{"compound": "HfMnPtRh", "space_group": "F-43m", "method": "r2SCAN", "density [g/cm³]": 13.64, "mean distance to the nearest neighbour [Å]": 2.759, "lattice constant a [Å]": 6.372, "mean distance from the Pt site to its 8 nearest neighbours [Å]": 2.759}
{"compound": "C6H4S4", "space_group": "P2_1/c", "system": "under 6 GPa", "method": "mTASK", "computed band gap [eV]": 1.4}
{"compound": "HfPtSe4", "space_group": "P1", "method": "LDA", "remark": "doubtful: it includes the strain energy of another functional's geometry", "energy relative to the C2/m order [meV/atom]": 31.16}
{"compound": "Ba3SrPd2O6", "space_group": "C2", "method": "MACE-MPA-0 (machine-learned potential)", "shear modulus (Hill average) [GPa]": 37.12, "Young's modulus (Hill average) [GPa]": 96.07, "Poisson's ratio (Hill average)": 0.294, "longitudinal speed of sound in a polycrystal [km/s]": 4.468, "transverse speed of sound in a polycrystal [km/s]": 2.414, "elastic Debye temperature [K]": 308.6}
{"compound": "C6H12N2PdS4", "space_group": "P-1", "system": "under 6 GPa", "method": "HSE06+D3", "computed smallest direct gap [eV]": 3.400}
{"compound": "Sc4CdCu2Zn", "space_group": "R-3m", "system": "-0.75% biaxial strain in the (0001) plane", "method": "BEEF-vdW", "density of states within about 0.2 eV of the Fermi level [states/eV per atom]": 0.955}
{"compound": "MnCoAl4O8", "space_group": "F-43m", "method": "PBEsol", "remark": "not the ground state", "formation energy [eV/atom]": -2.5}
{"compound": "RuCo2NiPtAl5", "space_group": "Amm2", "method": "PBEsol", "volume [Å³/atom]": 12}
{"compound": "Nb2MoNi", "space_group": "P4/mmm", "method": "PET-OMat-S (machine-learned potential)", "bulk modulus [GPa]": 189}
{"compound": "SrGeS2", "space_group": "P4/mmm", "method": "LDA", "mean electron effective mass [m_e]": 0.14}
{"compound": "Ca2ZnO3", "space_group": "P-3m1", "method": "MACE-MPA-0 (machine-learned potential)", "formation energy [eV/atom]": -2.5}
{"compound": "Pt5LiAg2", "space_group": "I4/mmm", "system": "under biaxial strain of +3% in the (001) plane", "method": "PET-MAD-S 1.6 (machine-learned potential)", "volume [Å³/atom]": 16}
{"compound": "RbCuInF6", "space_group": "P312", "method": "rev-vdW-DF2", "net magnetic moment [μB/atom]": 0.1}
{"compound": "MnCo2Tl3", "space_group": "P4/mmm", "method": "HSE06", "remark": "doubtful", "formation energy [eV/atom]": 0.3}
{"compound": "W2Ru4IrPt", "space_group": "P1", "method": "PET-MAD-S 1.6 (machine-learned potential)", "bulk modulus [GPa]": 270}
{"compound": "MnPd", "space_group": "P4/mmm", "system": "under biaxial strain of +2% in the (001) plane", "method": "PBEsol+DMFT", "remark": "not the ground state", "largest lasting moment of a d shell in the paramagnet [μB]": 3.939, "largest instantaneous moment of a d shell [μB]": 4.022}
{"compound": "Ti6O", "space_group": "P-31m", "system": "(11-20)-plane biaxial strain: -3.6%, cell clamped out of plane", "method": "r2SCAN", "density of states within about 0.2 eV of the Fermi level [states/eV per atom]": 0.642, "mean in-plane stress, positive in tension [GPa]": -14.09}
{"compound": "RhPdAs", "space_group": "P-62m", "method": "r2SCAN", "density of states within about 0.2 eV of the Fermi level [states/eV per atom]": 0.266}
{"compound": "MnPtSe4", "space_group": "C2/m", "method": "r2SCAN+rVV10", "volume [Å³/atom]": 21}
{"compound": "V2N", "space_group": "P42/mnm", "method": "N12-SX", "density of states within about 0.2 eV of the Fermi level [states/eV per atom]": 0.564}
{"compound": "Hf2NiSi2", "space_group": "C2/m", "method": "PBEsol", "density of states within about 0.2 eV of the Fermi level [states/eV per atom]": 0.545, "shear modulus (Hill average) [GPa]": 89.93, "Young's modulus (Hill average) [GPa]": 230.6, "Poisson's ratio (Hill average)": 0.282, "longitudinal speed of sound in a polycrystal [km/s]": 5.370, "transverse speed of sound in a polycrystal [km/s]": 2.959}
{"compound": "NaCu2VS4", "space_group": "P-42m", "system": "constrained to the NaCu2VSe4 lattice", "method": "vdW-DF3-opt1", "mean electron effective mass [m_e]": 2.73}
{"compound": "ScAgV2O7", "space_group": "C2", "method": "PBEsol", "mean electron effective mass [m_e]": 1.86}
{"compound": "LaGaAsBi", "space_group": "C222_1", "method": "r2SCAN-L", "remark": "doubtful", "density of states within about 0.2 eV of the Fermi level [states/eV per atom]": 0.038}